* amorphous La₁₁.₁Ta₉.₇Ti₆.₇Ge₆O₆₆.₄: r²SCAN+rVV10 (remark: a learned potential made the glass) material density 6.130 g/cm^3, elastic modulus (E) 80.8 GPa, mean cationic coordination number ⟨CN⟩ 6.00, mean bond distance 2.161 angstrom, formation energy relative to the pure elements -3.13 eV atom⁻¹
* amorphous Si–La–Y–O–N (21.7 at.% Si, 14.1 at.% La, 2.3 at.% Y, 50.2 at.% O and 11.8 at.% N): r²SCAN+rVV10 (remark: a learned potential made the glass) material density 4.422 g/cm^3, elastic modulus (E) 82.2 GPa, mean cationic coordination number ⟨CN⟩ 5.34, mean bond distance 2.143 angstrom, formation energy relative to the pure elements -2.98 eV atom⁻¹
* amorphous Ge27Te39Se34: r²SCAN+rVV10 (remark: a learned potential made the glass) material density 4.869 g/cm^3, elastic modulus (E) 18.0 GPa, average coordination number 2.55, mean bond distance 2.526 angstrom, formation energy relative to the pure elements -0.0629 eV atom⁻¹
* amorphous Al–Si–O–N (25.9 at.% Al, 15.9 at.% Si, 33.2 at.% O and 25 at.% N): r²SCAN (remark: a learned potential made the glass) static relative permittivity 8.09
* amorphous Si₁₆.₂Al₁₃.₁Mg₉.₃O₆₁.₄: r²SCAN with HSE06's shift (remark: a learned potential made the glass) theoretical Tauc gap 5.96 eV, optical constant n at 633 nm 1.585
* amorphous Si90Sr10 oxynitride with 27% N: HSE06 (remark: a learned potential made the glass) theoretical bandgap with tail states 4.52 eV
* amorphous Ta₂₂.₁Al₆.₁Ti₂.₅O₆₉.₃: r²SCAN (remark: a learned potential made the glass) static relative permittivity 15.2
* amorphous Hf₂₀.₃Zr₁₃O₆₆.₇: r²SCAN (remark: a learned potential made the glass) static relative permittivity 20.6
* amorphous Mg₁₆.₅Al₁₃.₅Si₈.₇Na₄.₈O₅₆.₅: r²SCAN (remark: a learned potential made the glass) static relative permittivity 7.63
* amorphous GeAsS (atomic ratio Ge:As:S = 35:30:35): r²SCAN with HSE06's shift (remark: a learned potential made the glass) optical constant n at 1550 nm 3.366
* amorphous Al₂₂.₆Si₁₂.₆Ti₁.₉O₆₂.₉: r²SCAN (remark: a learned potential made the glass) static relative permittivity 7.33
* amorphous SbTeSe (atomic ratio Sb:Te:Se = 49:24:27): r²SCAN+rVV10 (remark: a learned potential made the glass) material density 5.651 g/cm^3, elastic modulus (E) 21.9 GPa, average coordination number 2.64, mean bond distance 2.791 angstrom, formation energy relative to the pure elements -0.0570 eV atom⁻¹